AlH(CH₃) on aluminum-terminated γ-TiAl(110) with a pre-existing titanium coverage of 19.0 atoms per nm², lateral cell area: 1.37 nm² by rev-vdW-DF2 (remark: the surface itself rearranges; the layer rearranges into a lower form than its reference; an adsorbed state may be short-lived) => smallest bond length between Al of the adsorbate and Ti of the surface 2.67 Å, smallest bond length between C of the adsorbate and Ti of the surface 2.46 Å, smallest bond length between H of the adsorbate and Ti of the surface 1.94 Å, length of the Al–C bond in the adsorbed state 2.17 Å, longest carbon-hydrogen bond length in the adsorbate 1.13 Å, length of the Al–H bond in the adsorbed state 1.96 Å